DFT results

HSE06 + SOC gives TaB (tantalum monoboride) [Cmcm] an intrinsic carrier concentration ni at T = 300 K of 2.6e+21 cm^-3, an intrinsic carrier concentration ni at T = 600 K of 2.7e+21 cm^-3 and an intrinsic carrier concentration ni at T = 900 K of 2.7e+21 cm^-3.

HSE06 + SOC predicts that MgZnSn2As4 [I-4] has an intrinsic carrier concentration ni at T = 600 K of 1e+15 cm^-3 and an intrinsic carrier concentration ni at T = 900 K of 4.6e+16 cm^-3.

HSE06 + SOC gives hexagonal ZnIn2S4 [P-3m1] an intrinsic carrier concentration ni at T = 600 K of 5.7e+15 cm^-3 and an intrinsic carrier concentration ni at T = 900 K of 2.3e+17 cm^-3.

r²SCAN + SOC gives K₂CuP [Cmcm] (remark: The undoped crystal's own electrons and holes change the coefficient by 10 μV/K or more up to 10¹⁸ per cm³ at 900 K, and the second set's often at heavier doping and lower temperature too. Those values hang on the gap, and on giving electrons and holes the same relaxation time. r2SCAN usually makes a gap too narrow. HSE06 gives these bands a gap of 1.88 eV) an intrinsic carrier concentration ni at T = 900 K of 5.3e+16 cm^-3.

r²SCAN + SOC predicts that AgMgInSe3 [Cm] (remark: The undoped crystal's own electrons and holes change the coefficient by 10 μV/K or more up to 10¹⁸ per cm³ at 600 K and up to 10¹⁹ at 900 K, and the second set's often at heavier doping and lower temperature too. Those values hang on the gap, and on giving electrons and holes the same relaxation time. r2SCAN usually makes a gap too narrow. HSE06 gives these bands a gap of 1.21 eV) has an intrinsic carrier concentration ni at T = 600 K of 3.7e+16 cm^-3 and an intrinsic carrier concentration ni at T = 900 K of 6.4e+17 cm^-3.

HSE06 + SOC predicts that LaY₂N₃ [C2/m] has an intrinsic carrier concentration ni at T = 600 K of 2.9e+15 cm^-3 and an intrinsic carrier concentration ni at T = 900 K of 1.9e+17 cm^-3.

HSE06 + SOC gives Cu₂CdSnSe₃S [Cm] an intrinsic carrier concentration ni at T = 600 K of 1.4e+16 cm^-3 and an intrinsic carrier concentration ni at T = 900 K of 3.1e+17 cm^-3.

r²SCAN + SOC predicts that Ga₈As₇N [F4̄3m] (remark: The undoped crystal's own electrons and holes change the coefficient by 10 μV/K or more up to 10²⁰ per cm³ at 300 K, up to 10²⁰ at 600 K and up to 10²⁰ at 900 K, and the second set's often at heavier doping and lower temperature too. Those values, of which some even have their sign reversed, hang on the overlap, and on giving electrons and holes the same relaxation time. r2SCAN can close a real gap. HSE06 gives these bands no gap) has an intrinsic carrier concentration ni at T = 300 K of 4.6e+19 cm^-3, an intrinsic carrier concentration ni at T = 600 K of 9.2e+19 cm^-3 and an intrinsic carrier concentration ni at T = 900 K of 1.4e+20 cm^-3.

r²SCAN + SOC gives CaZn₂As₂ [P3̄m1] (remark: The undoped crystal's own electrons and holes change the coefficient by 10 μV/K or more up to 10¹⁸ per cm³ at 900 K, and the second set's often at heavier doping and lower temperature too. Those values hang on the gap, and on giving electrons and holes the same relaxation time. r2SCAN usually makes a gap too narrow. HSE06 gives these bands a gap of 1.18 eV) an intrinsic carrier concentration ni at T = 600 K of 1.2e+16 cm^-3 and an intrinsic carrier concentration ni at T = 900 K of 3.5e+17 cm^-3.

r²SCAN + SOC gives InCl [Cmcm] an intrinsic carrier concentration ni at T = 600 K of 7e+14 cm^-3 and an intrinsic carrier concentration ni at T = 900 K of 5.7e+16 cm^-3.

HSE06 + SOC predicts that Cu₂ZnGeSe₂S₂ [Pmn2₁] has an intrinsic carrier concentration ni at T = 900 K of 4e+15 cm^-3.

r²SCAN + SOC gives Sb₂S₃ (antimony sulfide) [C2/m] (remark: The undoped crystal's own electrons and holes change the coefficient by 10 μV/K or more up to 10¹⁸ per cm³ at 900 K, and the second set's often at heavier doping and lower temperature too. Those values hang on the gap, and on giving electrons and holes the same relaxation time. r2SCAN usually makes a gap too narrow. HSE06 gives these bands a gap of 1.55 eV) an intrinsic carrier concentration ni at T = 600 K of 5.1e+14 cm^-3 and an intrinsic carrier concentration ni at T = 900 K of 5.8e+16 cm^-3.

r²SCAN + SOC gives In₂SiTe [I4̄2d] (remark: The undoped crystal's own electrons and holes change the coefficient by 10 μV/K or more up to 10¹⁸ per cm³ at 900 K, and the second set's often at heavier doping and lower temperature too. Those values hang on the gap, and on giving electrons and holes the same relaxation time. r2SCAN usually makes a gap too narrow. HSE06 gives these bands a gap of 0.98 eV) an intrinsic carrier concentration ni at T = 600 K of 5.5e+15 cm^-3 and an intrinsic carrier concentration ni at T = 900 K of 1.7e+17 cm^-3.

r²SCAN + SOC gives Ca₄AsNSe [I4mm] an intrinsic carrier concentration ni at T = 600 K of 1.6e+14 cm^-3 and an intrinsic carrier concentration ni at T = 900 K of 2.1e+16 cm^-3.

r²SCAN + SOC gives Bi₂PdO₄ [P4/ncc] (remark: The undoped crystal's own electrons and holes change the coefficient by 10 μV/K or more up to 10¹⁹ per cm³ at 300 K, up to 10²⁰ at 600 K and up to 10²⁰ at 900 K, and the second set's often at heavier doping and lower temperature too. Those values hang on the gap, and on giving electrons and holes the same relaxation time. r2SCAN usually makes a gap too narrow. HSE06 gives these bands a gap of 1.43 eV) an intrinsic carrier concentration ni at T = 300 K of 1.1e+18 cm^-3, an intrinsic carrier concentration ni at T = 600 K of 2.5e+19 cm^-3 and an intrinsic carrier concentration ni at T = 900 K of 8.2e+19 cm^-3.

r²SCAN + SOC predicts that MgCdSi₂As₄ [I4̄] has an intrinsic carrier concentration ni at T = 900 K of 4.4e+15 cm^-3.